Calculated properties

Within DFT-r2SCAN, the trigonal CsMnBiCl<sub>6</sub> (11-20) surface (P312) (10.2 Å film) is found to have a surface energy γ of 0.2 J/m^2.

Within DFT-r2SCAN, tetragonal YPdBC (P4/nmm) is found to have an average volume per atom of 14 A^3/atom.

trigonal Ti<sub>2</sub>NbAl<sub>3</sub> (P-3m1) was studied in SevenNet-l3i5 (machine-learned potential) (remark: without LO-TO splitting), where its highest optical phonon frequency at Γ equals 378 cm⁻¹.

Within DFT-r2SCAN, hexagonal Hf<sub>5</sub>ZrO<sub>6</sub> (P-6) is found to have a formation energy of -2.8 eV per atom.

the hexagonal SrPtSb (11-20) surface (P-6m2) (9.0 Å film) was studied in MS-B86bl, where its vacuum work function equals 3.6 eV.

Within r2SCAN+D3(BJ), the (100) surface of RbSr2BiO5 (Immm) (6.3 Å film) is found to have a surface energy γ of 0.9 J/m^2.

A sheet of HfSnS4 (C2/c) (1 layer) was studied in HSE06+D3, where its conduction band minimum below the vacuum level equals 5.4 eV.

Lead at the bismuth position in rhombohedral Ca<sub>2</sub>BiSbO<sub>6</sub> (R3) (1 in 4) was studied in r2SCAN+rVV10, where its cell spin magnetic moment equals 1 μ_B and its max. atomic spin moment m<sub>s</sub> equals 0.169 μ_B.

rhombohedral Cd<sub>3</sub>Zn<sub>4</sub>Se<sub>7</sub> (R3) was studied in DFT-r2SCAN, where its lattice parameter along the a axis equals 10.96 angstrom and its unit-cell parameter c equals 10.16 angstrom.

Within EAM (force field), monoclinic Fe<sub>3</sub>Pd<sub>3</sub>PtNi<sub>2</sub> (Cm) is found to have a polycrystalline transverse sound velocity of 1.999 km s⁻¹ and a θ<sub>D</sub> from the mean sound velocity of 286.3 K.

Within DFT-HSE06, nitrogen at the selenium position (next to 1 Ag, 2 Sc and 1 Zr) in orthorhombic ScAgZrSe<sub>4</sub> (Imma) (1 in 32) (remark: doubtful: the k-mesh, or the interpolation on it, may be too coarse) is found to have a calculated largest eigenvalue gap in the neighborhood of the Fermi level of 1.009 eV.

the orthorhombic NbPtSi (001) surface (Pnma) (14.7 Å film) was studied in DFT (LDA), where its vacuum work function equals 4.5 eV.

Within DFT-PBEsol, a neutral Te vacancy in TiTe (I41md) (36-atom cell) is found to have a calculated energy gap between occupied and unoccupied states of 0.000 eV.

the orthorhombic WMo<sub>2</sub>Ge<sub>6</sub> (100) surface (Fmmm) (4.7 Å film) was studied in DFT-PBEsol, where its vacuum work function equals 4.6 eV.

Within SOGGA, a neutral oxygen interstitial defect in tetragonal Ti<sub>3</sub>RuPd<sub>4</sub> (P4/mmm) (32-atom cell, from the pure elements) (remark: doubtful: it includes the strain energy of another functional's geometry) is found to have an E<sub>form</sub> of -2.3 eV.

the trigonal InMnVF<sub>6</sub> (11-20) surface (P312) (5.5 Å film) was studied in DFT-r2SCAN, where its max. atomic spin moment m<sub>s</sub> equals 4.296 μ_B.

Within PBEsol+DMFT, Cu2Sb-type manganese aluminum germanide (P4/nmm) is found to have a largest screened d-shell local moment in the paramagnetic phase of 2.118 μ_B and a max. instantaneous d moment of 2.689 μ_B.

A neutral platinum-on-palladium antisite defect in tetragonal MnPt<sub>4</sub>PdAs (P4/mmm) (28-atom cell, from the pure elements) was studied in r2SCAN+rVV10, where its E<sub>form</sub> equals 0.0 eV.

Within DFT (LDA), a neutral Ag vacancy in MgY3Ag4 (P4/mmm) (32-atom cell) is found to have a density of states within about 0.4 eV of the Fermi energy of 0.794 states/eV per atom.

Within DFT-r2SCAN, the tetragonal CrGeO<sub>4</sub> (110) surface (I4<sub>1</sub>md) (8.8 Å film) is found to have a density of states within about 0.2 eV of the Fermi energy of 0.282 states/eV per atom, a spin polarization near E<sub>F</sub> of 100 % and a max. atomic spin moment m<sub>s</sub> of 2.135 μ_B.

Within HISS, a neutral tellurium-on-bismuth antisite defect (site 1 of 2) in trigonal InBi<sub>4</sub>Te<sub>7</sub> (P-3m1) (36-atom cell) (remark: doubtful: the average over energy may be far from the value at the Fermi level itself, and can even change the other way) is found to have a density of states within about 0.4 eV of the Fermi energy of 0.156 states/eV per atom.

Within SOGGA11-X, neutral interstitial calcium in monoclinic CaY<sub>2</sub>Se<sub>4</sub> (P2/m) (28-atom cell) (remark: doubtful: the k-mesh, or the interpolation on it, may be too coarse) is found to have a calculated largest eigenvalue gap in the neighborhood of the Fermi level of 2.366 eV.

the cubic TiTaNbRh (110) surface (F-43m) (6.7 Å film) was studied in DFT-r2SCAN, where its vacuum work function equals 4.4 eV.

rhombohedral Sr<sub>2</sub>ZrPbO<sub>6</sub> (R3) was studied in DFT-HSE06, where its formation energy equals -2.6 eV per atom.

Within DFT-HSE06, K3Cl2I (P-3m1) is found to have a lattice parameter along the a axis of 4.661 angstrom, a unit-cell parameter c of 11.51 angstrom, a mass density of 2.417 g/cm3, a mean nearest-neighbour distance of 3.264 angstrom and a shortest interatomic contact of 3.218 angstrom.

the tetragonal LiYS<sub>2</sub> (100) surface (I4<sub>1</sub>/amd) (10.8 Å film) was studied in DFT-HSE06, where its calculated band-gap energy equals 3.1 eV.

Within SCAN, Zn substituting for Si in YSi2 (P6/mmm) (1 in 16) is found to have a density of states within about 0.4 eV of the Fermi energy of 0.474 states/eV per atom.

Antimony at the silicon position in trigonal InSiS<sub>3</sub> (P-31m) (1 in 6) was studied in rSCAN (remark: doubtful: it includes the strain energy of another functional's geometry), where its substitution energy E<sub>sub</sub> equals 2.3 eV.

monoclinic MnSnSe<sub>4</sub> (C2/m) was studied in BEEF-vdW, where its density of states within about 0.4 eV of the Fermi energy equals 0.331 states/eV per atom, its spin polarization near E<sub>F</sub> equals 8.03 % and its max. atomic spin moment m<sub>s</sub> equals 3.097 μ_B.

A neutral S interstitial in HfTaSSe3 (P3m1) (24-atom cell, from the pure elements) was studied in HSE06+D3(BJ) (remark: doubtful: it includes the strain energy of another functional's geometry), where its E<sub>form</sub> equals 0.1 eV.

Zn substituting for Cu (next to 4 Al, 4 Cu and 3 Ir) in Ir3Cu4Al3 (P-1) (1 in 12) was studied in DFT-r2SCAN, where its density of states within about 0.4 eV of the Fermi energy equals 0.439 states/eV per atom.

Within HSE12s, cubic V<sub>3</sub>Fe (Pm-3n) is found to have a density of states within about 0.4 eV of the Fermi energy of 0.558 states/eV per atom.